Calculated properties

Within r2SCAN+rVV10, Bi2Au2Ca3 in Cmmm is found to have a lightness in the CIE L*a*b* color space of 77, a CIELAB a* of 0.00, a yellowness (b*) of 12 and a metric chroma C*_ab of 12.